DFT (r2SCAN) predicts that 1T-platinum ditelluride has an a of 4.046 angstrom, a crystal density of 9.559 g cm⁻³ and an average nearest-neighbor distance ⟨d_NN⟩ of 2.706 angstrom. Experiment gives it a = 4, c = 5.19 Å (hexagonal) and a density of 10.16 g/cm³ (moncheite). SevenNet-l3i5 (machine-learned potential) predicts that Zr2SiSb3 [P-4m2] (remark: without LO-TO splitting) has a highest optical phonon frequency at Γ of 228 cm-1.